Computed values

| compound | symmetry | case | theory | result |
|---|---|---|---|---|
| BC2N | P2221 | +2% uniaxial strain along [001], other dimensions held | PBEsol | mean nearest-neighbor separation 1.558 Å; smallest first-neighbour distance of boron 1.581 Å; maximum first-shell bond length around boron 1.591 Å |
| C5Ta6 | C2/m | on the lattice of W6C5 | r²SCAN | mean nearest-neighbor separation 2.122 Å; avg. NN distance at the Ta site (5 neighbors) 2.152 Å |
| Ca2O6PtZr | C2/m | on the lattice of Ca2TiPtO6 | PBEsol | mean nearest-neighbor separation 2.066 Å; avg. NN distance at the Zr site (6 neighbors) 2.064 Å |
| CuPt-ordered As2GaIn | - | +2% biaxial strain in the (0001) plane, other dimensions held | PBEsol | mean nearest-neighbor separation 2.528 Å; smallest first-neighbour distance of gallium 2.465 Å; maximum first-shell bond length around gallium 2.559 Å |